First-principles data

Formula  Symmetry  Theory  Vibrational free energy F_vib at T = 50 K [meV per atom]  Vibrational free energy F_vib at T = 100 K [meV per atom]  Vibrational free energy F_vib at T = 200 K [meV per atom]  Vibrational free energy F_vib at T = 298 K [meV per atom]  Vibrational free energy F_vib at T = 600 K [meV per atom]  Vibrational free energy F_vib at T = 1000 K [meV per atom]
C3H4KN7O  P21  r²SCAN+rVV10  175  173  166  154  97  -20
Ba2Ni(BO3)2  C2/m  r²SCAN+U  82  81  70  53  -34  -201